* NbV₃Au₂ [Amm2, no. 38]: DFT (LDA) average DOS within approximately ±0.4 eV of the Fermi level 0.860 states/eV per atom
* HfZr₄Zn₅ [P4/mmm, no. 123]: DFT-r2SCAN unit-cell edge length a 3.311 Å, c-axis lattice parameter 16.61 Å, crystal density 7.937 g/cm^3, mean nearest-neighbor separation 2.864 Å, mean interatomic distance between zirconium and its 8 nearest neighbouring atoms 2.879 Å
* Mg₂Pd₄Sn₃ (110) [C2/m, no. 12], t_film = 7.8 Å: DFT-r2SCAN surface energy γ 0.96 J/m2
* WMoIr₃Co₃ [P6̄m2, no. 187], neutral Ir vacancy, supercell of 24 atoms: DFT-HSE06 (remark: doubtful) total magnetization of the cell 13.84 μB